First-principles data

1T-nickel ditelluride (0001) surface, top layer Te, then Ni; r2SCAN+rVV10; surface energy: 0.3 J/m²